DFT results

Calculations on Ca$_{6}$As$_{2}$ON in P4/mmm, No. 123 with r2SCAN meta-GGA yield a mean Bader atomic volume of calcium of 14.2 Å³, a mean Bader atomic volume of arsenic of 44.7 Å³, a mean Bader atomic volume of oxygen of 15.3 Å³ and a mean Bader atomic volume of nitrogen of 18.2 Å³.